Computed values

one HF molecule on free-standing graphene with a divacancy by r2SCAN+rVV10 (remark: r2SCAN+rVV10 missed its lab check on the few such cases measured; the molecule can also react with the sheet) -> physisorption energy (negative if bound) -0.199 eV
AlCl3 adsorbed on hydroxylated monoclinic HfO2(-111), with 2.3 terminal OH and 2.3 bridging OH per nm², coverage 0.76 per nm², intact by RPBE-D3//r2SCAN+rVV10 (remark: not checked against measurements) -> adsorption energy with respect to 1/2 Al2Cl6(g) -2.09 eV
atomic H on the Pd(111) surface, 1.7 H atoms/nm², most stable site by BEEF-vdW on rescaled rev-vdW-DF2 geometries (remark: the same calculation in rev-vdW-DF2 missed its lab check on pure metals) -> E_ads(H) vs. ½ H2(g) (exothermic if < 0) -0.34 eV
AlMe3 adsorbed on a free monolayer of h-BN, coverage 0.74 per nm², intact by r2SCAN+rVV10 (remark: not checked against measurements) -> adsorption energy with respect to half a free trimethylaluminum dimer -0.03 eV
AlCl3 adsorbed on zinc-blende ZnS(110), with one H2S for each top Zn, a third of them split into SH and H, coverage 0.82 per nm², intact by RPBE-D3//r2SCAN+rVV10 (remark: not checked against measurements) -> adsorption energy with respect to 1/2 Al2Cl6(g) -0.86 eV
AlMe3 adsorbed on fluorinated rutile TiO2(110), with 5.2 terminal F and 5.2 bridging F per nm², coverage 0.87 per nm², intact by HSE06-D3//r2SCAN+rVV10 (remark: not checked against measurements; the gap nearly closes, so it's sensitive to the cell and method; depends on the slab's thickness; the surface is metastable, as it has a lower form; at best metastable, as a reacted form is lower in r2SCAN+rVV10) -> adsorption energy with respect to half a free trimethylaluminum dimer 0.07 eV
BH3 on the bare ruthenium (0001) surface, coverage 0.99 per nm², intact by r2SCAN+rVV10 (remark: this method missed its lab check) -> adsorption energy with respect to 1/2 B2H6(g) -2.21 eV
AlMe2Cl adsorbed on bare 4H-SiC(11-20), coverage 0.93 per nm², intact by RPBE-D3//r2SCAN+rVV10 (remark: the same calculation in r2SCAN+rVV10 missed its lab check) -> ΔE_ads relative to ½ [Al(CH3)2Cl]2(g) -2.45 eV